ordered Sn0.75Si0.25O2 [C2/m] by DFT (PBE) (remark: doubtful: it includes the strain energy of another functional's geometry) => formation energy -1.79 eV per atom